Q: What does r²SCAN give for LaAlSe2 (space group Pm, monoclinic)?
A: The bulk-to-shear modulus ratio is 1.58, the compressional wave velocity is 4.59 km/s, the transverse acoustic velocity is 2.69 km/s, the average acoustic velocity is 2.98 km/s, the characteristic Debye temperature Θ is 304 K and the lower limit of lattice thermal conductivity is 0.65 W/mK.

Q: What does r²SCAN give for YCoCuSi2 (space group I-4m2, tetragonal) (remark: metallic, and in good metals electrons carry most of the heat)?
A: The bulk-to-shear modulus ratio is 1.47, the compressional wave velocity is 6.53 km/s, the transverse acoustic velocity is 3.91 km/s, the average acoustic velocity is 4.32 km/s, the characteristic Debye temperature Θ is 519 K and the lower limit of lattice thermal conductivity is 1.3 W/mK.

Q: What does r²SCAN give for Nb2S (space group C2/m, monoclinic) (remark: metallic, and in good metals electrons carry most of the heat)?
A: The bulk-to-shear modulus ratio is 2.27, the compressional wave velocity is 5.69 km/s, the transverse acoustic velocity is 3.00 km/s, the average acoustic velocity is 3.35 km/s, the characteristic Debye temperature Θ is 384 K and the lower limit of lattice thermal conductivity is 0.96 W/mK.

Task: estimate the r²SCAN result for LaGe (space group Cmcm) (remark: metallic, and in good metals electrons carry most of the heat).
Answer: bulk-to-shear modulus ratio 1.62, compressional wave velocity 4.32 km/s, transverse acoustic velocity 2.52 km/s, average acoustic velocity 2.79 km/s, characteristic Debye temperature Θ 277 K and lower limit of lattice thermal conductivity 0.58 W/mK

Task: estimate the r²SCAN result for LaZr9O20 (space group P1, triclinic).
Answer: bulk-to-shear modulus ratio 2.74, compressional wave velocity 7.07 km/s, transverse acoustic velocity 3.50 km/s, average acoustic velocity 3.93 km/s, characteristic Debye temperature Θ 513 K and lower limit of lattice thermal conductivity 1.5 W/mK

Q: What does r2SCAN+rVV10 give for Ag(NO3)2 (space group C2/c)?
A: The bulk-to-shear modulus ratio is 3.80, the compressional wave velocity is 3.37 km/s, the transverse acoustic velocity is 1.49 km/s, the average acoustic velocity is 1.68 km/s, the characteristic Debye temperature Θ is 209 K and the lower limit of lattice thermal conductivity is 0.62 W/mK.

Task: estimate the r²SCAN result for genthelvite (Zn4Be3Si3O12S).
Answer: bulk-to-shear modulus ratio 2.28, compressional wave velocity 7.60 km/s, transverse acoustic velocity 3.99 km/s, average acoustic velocity 4.47 km/s, characteristic Debye temperature Θ 588 K and lower limit of lattice thermal conductivity 1.7 W/mK

Task: estimate the r²SCAN result for Zr4FeAu (space group P4/mcc, tetragonal) (remark: metallic, and in good metals electrons carry most of the heat).
Answer: bulk-to-shear modulus ratio 3.81, compressional wave velocity 4.19 km/s, transverse acoustic velocity 1.85 km/s, average acoustic velocity 2.09 km/s, characteristic Debye temperature Θ 228 K and lower limit of lattice thermal conductivity 0.59 W/mK

Task: estimate the r²SCAN result for L12 WCo3 (remark: metallic, and in good metals electrons carry most of the heat).
Answer: bulk-to-shear modulus ratio 1.83, compressional wave velocity 6.20 km/s, transverse acoustic velocity 3.48 km/s, average acoustic velocity 3.87 km/s, characteristic Debye temperature Θ 514 K and lower limit of lattice thermal conductivity 1.5 W/mK

Q: What does r2SCAN+rVV10 give for C12H20CuN12Na2O18 (space group P-1, triclinic)?
A: The bulk-to-shear modulus ratio is 2.64, the compressional wave velocity is 4.88 km/s, the transverse acoustic velocity is 2.45 km/s, the average acoustic velocity is 2.74 km/s, the characteristic Debye temperature Θ is 392 K and the lower limit of lattice thermal conductivity is 1.3 W/mK.

Q: What does r2SCAN+rVV10 give for Ag2MnSnSe4 (space group Pmn21, orthorhombic)?
A: The bulk-to-shear modulus ratio is 4.34, the compressional wave velocity is 3.43 km/s, the transverse acoustic velocity is 1.44 km/s, the average acoustic velocity is 1.63 km/s, the characteristic Debye temperature Θ is 163 K and the lower limit of lattice thermal conductivity is 0.40 W/mK.

Task: estimate the r²SCAN result for NiAgZn4 (space group C2/m, monoclinic) (remark: metallic, and in good metals electrons carry most of the heat).
Answer: bulk-to-shear modulus ratio 3.00, compressional wave velocity 4.40 km/s, transverse acoustic velocity 2.11 km/s, average acoustic velocity 2.38 km/s, characteristic Debye temperature Θ 296 K and lower limit of lattice thermal conductivity 0.84 W/mK

Task: estimate the r²SCAN result for Zr6CoPd2 (space group P-62m, hexagonal) (remark: metallic, and in good metals electrons carry most of the heat).
Answer: bulk-to-shear modulus ratio 4.05, compressional wave velocity 4.57 km/s, transverse acoustic velocity 1.97 km/s, average acoustic velocity 2.22 km/s, characteristic Debye temperature Θ 245 K and lower limit of lattice thermal conductivity 0.65 W/mK

Task: estimate the r²SCAN result for Ba2Pd2Si (space group Fdd2, orthorhombic) (remark: metallic, and in good metals electrons carry most of the heat).
Answer: bulk-to-shear modulus ratio 2.87, compressional wave velocity 3.27 km/s, transverse acoustic velocity 1.60 km/s, average acoustic velocity 1.79 km/s, characteristic Debye temperature Θ 180 K and lower limit of lattice thermal conductivity 0.41 W/mK

Q: What does r²SCAN give for Ti5RhPd4 (space group P4/mmm, tetragonal) (remark: metallic, and in good metals electrons carry most of the heat)?
A: The bulk-to-shear modulus ratio is 2.81, the compressional wave velocity is 5.50 km/s, the transverse acoustic velocity is 2.70 km/s, the average acoustic velocity is 3.03 km/s, the characteristic Debye temperature Θ is 364 K and the lower limit of lattice thermal conductivity is 0.98 W/mK.

Q: What does r2SCAN+rVV10 give for ordered Ba1.5Sr0.5Ni (space group C2/m, monoclinic) (remark: metallic, and in good metals electrons carry most of the heat)?
A: The bulk-to-shear modulus ratio is 1.64, the compressional wave velocity is 2.36 km/s, the transverse acoustic velocity is 1.37 km/s, the average acoustic velocity is 1.52 km/s, the characteristic Debye temperature Θ is 130 K and the lower limit of lattice thermal conductivity is 0.24 W/mK.

Q: What does r²SCAN give for Ca2Pt2Au (space group C2/c, monoclinic) (remark: metallic, and in good metals electrons carry most of the heat)?
A: The bulk-to-shear modulus ratio is 2.83, the compressional wave velocity is 3.46 km/s, the transverse acoustic velocity is 1.70 km/s, the average acoustic velocity is 1.91 km/s, the characteristic Debye temperature Θ is 205 K and the lower limit of lattice thermal conductivity is 0.50 W/mK.

Task: estimate the r²SCAN result for Sr6Rh2Pt (space group P-31m, trigonal) (remark: metallic, and in good metals electrons carry most of the heat).
Answer: bulk-to-shear modulus ratio 2.57, compressional wave velocity 3.12 km/s, transverse acoustic velocity 1.58 km/s, average acoustic velocity 1.77 km/s, characteristic Debye temperature Θ 159 K and lower limit of lattice thermal conductivity 0.32 W/mK

Q: What does r²SCAN give for Ca2Ni4Ge3As (space group P4mm, tetragonal) (remark: metallic, and in good metals electrons carry most of the heat)?
A: The bulk-to-shear modulus ratio is 2.16, the compressional wave velocity is 5.05 km/s, the transverse acoustic velocity is 2.70 km/s, the average acoustic velocity is 3.02 km/s, the characteristic Debye temperature Θ is 354 K and the lower limit of lattice thermal conductivity is 0.90 W/mK.

Q: What does r²SCAN give for Ba7Rh(BO3)6 (space group R-3, rhombohedral)?
A: The bulk-to-shear modulus ratio is 2.36, the compressional wave velocity is 4.72 km/s, the transverse acoustic velocity is 2.45 km/s, the average acoustic velocity is 2.75 km/s, the characteristic Debye temperature Θ is 334 K and the lower limit of lattice thermal conductivity is 0.89 W/mK.

Q: What does r²SCAN give for ordered PdPtSe0.5S1.5 (space group P-4m2, tetragonal)?
A: The bulk-to-shear modulus ratio is 4.84, the compressional wave velocity is 4.28 km/s, the transverse acoustic velocity is 1.72 km/s, the average acoustic velocity is 1.95 km/s, the characteristic Debye temperature Θ is 216 K and the lower limit of lattice thermal conductivity is 0.59 W/mK.

Task: estimate the r²SCAN result for Ca2LaIn (space group P4/mmm, tetragonal) (remark: metallic, and in good metals electrons carry most of the heat).
Answer: bulk-to-shear modulus ratio 1.32, compressional wave velocity 3.89 km/s, transverse acoustic velocity 2.39 km/s, average acoustic velocity 2.64 km/s, characteristic Debye temperature Θ 244 K and lower limit of lattice thermal conductivity 0.47 W/mK

Task: estimate the r²SCAN result for Na2Cr2O7 (space group P-1).
Answer: bulk-to-shear modulus ratio 2.12, compressional wave velocity 3.75 km/s, transverse acoustic velocity 2.02 km/s, average acoustic velocity 2.25 km/s, characteristic Debye temperature Θ 277 K and lower limit of lattice thermal conductivity 0.74 W/mK

Task: estimate the r2SCAN+rVV10 result for Fr2ZnS2 (space group Ibam, orthorhombic).
Answer: bulk-to-shear modulus ratio 3.12, compressional wave velocity 2.48 km/s, transverse acoustic velocity 1.17 km/s, average acoustic velocity 1.32 km/s, characteristic Debye temperature Θ 123 K and lower limit of lattice thermal conductivity 0.26 W/mK